First-principles data

CdAl₄ intermetallic (space group R3̄m), uniaxial [112̄0] strain of -1%
functional: PBE
mean density of states in a window of roughly ±0.2 eV centred on EF: 0.419 states/eV per atom

gallium aluminum phosphide GaAl₂P₃ (space group C222), -2% (010) biaxial strain
functional: LDA
calculated electronic band gap: 1.3 eV

simple cubic silicon
functional: PBEsol
mean density of states in a window of roughly ±0.2 eV centred on EF: 0.425 states/eV per atom
mean Fermi speed: 13.19 10⁵ m/s

InAl3SbAs3 (space group Cm)
functional: MACE-MPA-0 (machine-learned potential)
θD from the mean sound velocity: 285.5 K

SiO₂ (silica) (space group P1)
functional: PBEsol
remark: doubtful
harmonic mean of the directional hole effective masses: 4.629 m_e

lead zirconium niobium oxide Pb₂ZrNbO₆ (space group P4/mmm), under an applied pressure of 5 GPa
functional: PBEsol
volumetric strain: -2.588 %

Sn₃GeSSe₂Te, free-standing 2D crystal, in the unit cell of Pb₃GeSSe₂Te
functional: PBE
remark: doubtful
E_vac − E_VBM: 4.6 eV

SrPbRu2O6 (space group P4/mmm)
functional: LAK
calculated electronic band gap: 0.0 eV

iron bismuth tin oxide FeBi₂SnO₆ (space group Cm)
functional: PBE
remark: not the ground state
mean atomic volume: 15 Å³ per atom

RbSn₂PCl₆ (space group P4/mmm)
functional: PBE
formation energy: -0.6 eV per atom

Ge₅C₃ (space group P4̄3m)
functional: GFN1-xTB (tight binding)
remark: without LO-TO splitting
highest Γ-point phonon frequency: 509 cm-1

CdHgSTe (space group Pmm2)
functional: PBE
d_max from S to its first coordination shell: 2.650 Å

GaInAsSb (space group Pmm2)
functional: PBEsol
density: 5.572 g/cc
mean distance to the closest neighbouring atom: 2.582 Å
cell parameter a: 4.287 Å
b: 4.327 Å
c lattice constant: 6.125 Å
average nearest-neighbor distance at the 4-coordinate In site: 2.711 Å

BaCaSb₄O₁₂ (space group P3̄1m)
functional: PBEsol
remark: without LO-TO splitting
highest Γ-point phonon frequency: 675 cm-1

Pb2ZrSnO6 (space group P4/mmm), at 2.5 GPa
functional: PBE
mean atomic volume: 14 Å³ per atom

PdNi intermetallic (space group R3̄m)
functional: WC
magnetization M: 0.5 μB/atom

TaSe₂ (tantalum diselenide) (space group P6₃/mmc)
functional: LDA
softest optical mode frequency at q = 0 (negative if unstable): 31.18 cm-1

CuAu-I ordered InGaAs₂ (space group P4̄m2), -0.8% (001) biaxial strain
functional: LDA
softest optical mode frequency at q = 0 (negative if unstable): 55.33 cm-1

strontium ruthenium tin oxide Sr₂RuSnO₆ (space group I4/m)
functional: RPBE
formation energy: -1.9 eV per atom

calcium palladium oxide Ca₂PdO₃ (space group Immm)
functional: MACE-MPA-0 (machine-learned potential)
formation energy: -2.2 eV per atom

Hf₂S₃Se, free-standing 2D crystal, in-plane uniaxial ε = +3%, ⊥ shortest lattice translation
functional: PBE
remark: without LO-TO splitting
highest Γ-point phonon frequency: 309 cm-1

TiMo₃Se₃Te₅ (space group P3m1), +1.5% (0001) biaxial strain
functional: rev-vdW-DF2
strain perpendicular to the (0001) plane: -0.839 %

BaY2MnO5 (space group Immm), -0.8% uniaxial strain along [100]
functional: PET-OMat-S (machine-learned potential)
E(ε) − E(0): 0.574 meV per atom
uniaxial tensile stress (negative in compression): -1.503 GPa

yttrium scandium aluminum nitride YScAlN₃ (space group Imm2)
functional: PBE
formation energy: -1.4 eV per atom

hafnium zirconium titanium oxide HfZr₂TiO₈ (space group Cmm2)
functional: PET-OMAD-S+D3(BJ) (machine-learned potential)
mean atomic volume: 12 Å³ per atom

vanadium aluminum oxide V₄Al₆O₁₅ (space group P1)
functional: PBE+U
cell parameter a: 7.479 Å
b: 7.663 Å
c lattice constant: 7.665 Å

scandium indium nitride Sc₄InN₅ (space group R3̄m), +3% (0001) biaxial strain
functional: r2SCAN
remark: doubtful: two programs disagree under PBEsol
E(ε) − E(0): 28.49 meV per atom

InAlPSb (space group R3m), +1% (0001) biaxial strain
functional: CHGNet 0.3.0 (machine-learned potential)
remark: doubtful: it relaxed to a cell whose proportions differ from the given one's by over 8%
E(ε) − E(0): 0.723 meV per atom
mean in-plane stress (negative in compression): 0.514 GPa

calcium magnesium copper sulfide CaMgCuS₃ (space group P6̄2m)
functional: PBEsol
remark: doubtful
mean density of states in a window of roughly ±0.4 eV centred on EF: 0.503 states/eV per atom

W₄S₃Se₅ (space group P3m1), +2% (0001) biaxial strain
functional: r²SCAN+D3(BJ)
harmonic mean of the directional hole effective masses: 0.686 m_e
E(ε) − E(0): 12.27 meV per atom
mean in-plane stress (negative in compression): 4.968 GPa

CuS (copper monosulfide) (space group P4₂/mmc), +3% (001) biaxial strain
functional: PBEsol
cell parameter a: 3.528 Å
c lattice constant: 5.794 Å
density: 4.403 g/cc
mean distance to the closest neighbouring atom: 2.283 Å
shortest S–neighbor distance in the first coordination shell: 2.283 Å
d_max from S to its first coordination shell: 2.283 Å
observed: unstrained CuS (covellite, P63/mmc): density 4.8 g/cm³

Hg₂SeTe (space group R3m), +3% (101̄0) biaxial strain, out-of-plane dimension fixed
functional: PBEsol
E(ε) − E(0): 16.98 meV per atom
mean in-plane stress (negative in compression): 2.684 GPa